## C4H20MnN4Te2 in C2/c
r2SCAN+rVV10 results
number of 2p electrons per nitrogen atom in filled states: 3.9
normalized first moment of the occupied N 2p projected density of states about the VBM: -6.63 eV
number of 1s electrons per hydrogen atom in filled states: 0.5
normalized first moment of the occupied H 1s projected density of states about the VBM: -6.91 eV
number of 3d electrons per manganese atom in filled states: 5.2
normalized first moment of the occupied Mn 3d projected density of states about the VBM: -2.58 eV

## In3Tl6Br14 in P3
r2SCAN+rVV10 results
number of 4p electrons per bromine atom in filled states: 5.3
normalized first moment of the occupied Br 4p projected density of states about the VBM: -3.43 eV

## antiperovskite InNd3N
r²SCAN results
number of 5d electrons per neodymium atom in filled states: 1.9
centroid of the occupied Nd 5d PDOS (EF = 0): -1.91 eV
number of 5s electrons per indium atom in filled states: 1.2
centroid of the occupied In 5s PDOS (EF = 0): -5.43 eV
number of 5p electrons per indium atom in filled states: 2.4
centroid of the occupied In 5p PDOS (EF = 0): -1.39 eV

## Pt3ZnAl2 in P4/mmm
r²SCAN results
number of 5d electrons per platinum atom in filled states: 9.1
centroid of the occupied Pt 5d PDOS (EF = 0): -4.44 eV
number of 3d electrons per zinc atom in filled states: 10
centroid of the occupied Zn 3d PDOS (EF = 0): -7.87 eV
number of 3p electrons per aluminum atom in filled states: 2.3
centroid of the occupied Al 3p PDOS (EF = 0): -5.45 eV

## InCs3As2 in Ibam
r2SCAN+rVV10 results
number of 5p electrons per cesium atom in filled states: 5.9
normalized first moment of the occupied Cs 5p projected density of states about the VBM: -9.62 eV
number of 5s electrons per indium atom in filled states: 1.1
normalized first moment of the occupied In 5s projected density of states about the VBM: -5.12 eV
number of 5p electrons per indium atom in filled states: 1.8
number of 4s electrons per arsenic atom in filled states: 1.7

## La2Cd2AsPO2 in P4mm
r²SCAN results
number of 2p electrons per oxygen atom in filled states: 4.7
normalized first moment of the occupied O 2p projected density of states about the VBM: -3.64 eV

## Au5Sc6 in Immm
r²SCAN results
number of 3d electrons per scandium atom in filled states: 1.8
centroid of the occupied Sc 3d PDOS (EF = 0): -2.23 eV
number of 5d electrons per gold atom in filled states: 9.6
centroid of the occupied Au 5d PDOS (EF = 0): -5.35 eV

## Ba2BiHfO6 in I4/m
r²SCAN results
number of 5p electrons per barium atom in filled states: 5.9
centroid of the occupied Ba 5p PDOS (EF = 0): -12.20 eV
number of 6s electrons per bismuth atom in filled states: 1.4
centroid of the occupied Bi 6s PDOS (EF = 0): -9.05 eV
number of 6p electrons per bismuth atom in filled states: 1.2
centroid of the occupied Bi 6p PDOS (EF = 0): -5.25 eV